Calculated properties

compound & case & functional & remark & result \\
\hline
a-GaZnO (Ga:Zn = 2:1) & Ga atom (neighbours O at 1.81, 1.89, 2.10 and 2.14 Å; H at 1.60 Å; nearest metal Ga at 2.96 Å; 1.6 Å from the defect) at interstitial H (charge -1; as H on metal; nearest metals Ga at 1.6 Å, Zn at 1.8 Å, Ga at 2.9 Å, Ga at 3.2 Å and Zn at 3.2 Å) & HSE06 ΔSCF on r2SCAN geometries & not checked against measurements; a learned potential made the glass; usually not the lowest form at this charge; without the cell's charged background, about 0.2 eV higher per unit of positive charge & core-level Ga 2p binding-energy shift (relative to its element's mean in the defect-free film) -0.42 eV \\
amorphous In-Ga oxide (In:Ga = 1:1) & Ga atom (neighbours O at 1.81, 1.82 and 1.83 Å; H at 1.74 Å; nearest metal Ga at 2.90 Å; 1.74 Å from the defect) at an O vacancy holding one H (charge +1; as H on metal; the missing O was bonded to 1 In and 2 Ga; nearest metals Ga at 1.9 Å, Ga at 1.9 Å, In at 2.4 Å, In at 3.4 Å and Ga at 3.5 Å) & LAK ΔSCF on r2SCAN geometries & not checked against measurements; a learned potential made the glass; without the cell's charged background, about 0.2 eV higher per unit of positive charge & core-level Ga 2p binding-energy shift (relative to its element's mean in the defect-free film) 0.44 eV \\
amorphous In-Ga-Zn oxide (In:Ga:Zn = 2:3:1) & metal atom (of those within 4 Å) whose 1s level changes most at interstitial H (charge +1) & r2SCAN ΔSCF & not checked against measurements; a learned potential made the glass; without the cell's charged background, about 0.2 eV higher per unit of positive charge; some sites include a lasting rearrangement of the glass & core-level Ga 2p binding-energy shift (relative to its element's mean in the defect-free film, mean over 20 sites where that is Ga) 0.24 eV; core-level Ga 2p binding-energy shift (relative to its element's mean in the defect-free film, lowest of 20 sites where that is Ga) -0.20 eV; core-level Ga 2p binding-energy shift (relative to its element's mean in the defect-free film, highest of 20 sites where that is Ga) 0.66 eV; core-level Ga 2p binding-energy shift (relative to its element's mean in the defect-free film, mean over the 16 sites where it's bonded to 4 O) 0.28 eV; core-level Ga 2p binding-energy shift (relative to its element's mean in the defect-free film, mean over the 3 sites where it's bonded to 5 O) -0.04 eV \\
amorphous In-Ga-Zn-O (In:Ga:Zn = 10:1:1) & Ga atom (neighbours O at 1.83, 1.85 and 1.87 Å; H at 1.63 Å; nearest metal Ga at 2.98 Å; 1.63 Å from the defect) at an O vacancy holding one H (charge +1; as H on metal; the missing O was bonded to 2 Ga and 1 Zn; nearest metals Ga at 1.8 Å, Zn at 1.9 Å, Ga at 2.8 Å, Ga at 3.2 Å and In at 3.5 Å) & LAK ΔSCF on r2SCAN geometries & not checked against measurements; a learned potential made the glass; without the cell's charged background, about 0.2 eV higher per unit of positive charge & core-level Ga 2p binding-energy shift (relative to its element's mean in the defect-free film) -0.06 eV \\
wurtzite GaN & pair made of Sc on the Ga site and H at an interstitial site, charge -1, atom: Ga with 1 H at 1.85 Å and 4 N at 1.95 to 2.02 Å, 1.9 Å from the defect & HSE06 ΔSCF on r2SCAN geometries & such values missed their lab check, which had only other elements & core-level Ga 2p binding-energy shift (relative to the perfect crystal) -0.71 eV \\
amorphous Ga-Zn oxide (Ga:Zn = 5:1) & Ga atom (neighbours O at 1.84, 1.89 and 1.90 Å; H at 1.53 Å; nearest metal Zn at 2.83 Å; 1.53 Å from the defect) at an O vacancy holding one H (charge +1; as H on metal; the missing O was bonded to 3 Ga; nearest metals Ga at 1.7 Å, Ga at 2.7 Å, Ga at 2.8 Å, Ga at 3.1 Å and Ga at 3.4 Å) & HSE06 ΔSCF on r2SCAN geometries & not checked against measurements; a learned potential made the glass; without the cell's charged background, about 0.2 eV higher per unit of positive charge & core-level Ga 2p binding-energy shift (relative to its element's mean in the defect-free film) -0.13 eV \\
amorphous In-Ga-Zn-O (In:Ga:Zn = 3:2:1) & Ga atom (neighbours O at 1.86, 1.87, 1.99 and 2.04 Å; H at 1.67 Å; nearest metal Zn at 2.85 Å; 1.67 Å from the defect) at interstitial H (charge -1; as H on metal; nearest metals Ga at 1.7 Å, Zn at 1.7 Å, Ga at 2.4 Å, In at 2.9 Å and In at 2.9 Å) & HSE06 ΔSCF on r2SCAN geometries & not checked against measurements; a learned potential made the glass; usually not the lowest form at this charge; without the cell's charged background, about 0.2 eV higher per unit of positive charge & core-level Ga 2p binding-energy shift (relative to its element's mean in the defect-free film) -0.32 eV \\
amorphous In-Ga-Zn-O (In:Ga:Zn = 1:3:6) & nearest metal to an H on metal at an O vacancy holding two H (charge 0) & HSE06 ΔSCF on r2SCAN geometries & not checked against measurements; a learned potential made the glass; some sites include a lasting rearrangement of the glass & core-level Ga 2p binding-energy shift (relative to its element's mean in the defect-free film, mean over 7 sites where that is Ga) 0.16 eV; core-level Ga 2p binding-energy shift (relative to its element's mean in the defect-free film, lowest of 7 sites where that is Ga) -0.29 eV; core-level Ga 2p binding-energy shift (relative to its element's mean in the defect-free film, highest of 7 sites where that is Ga) 0.52 eV; scatter (1σ) of the core-level Ga 2p binding-energy shift (over 7 sites where that is Ga) 0.28 eV \\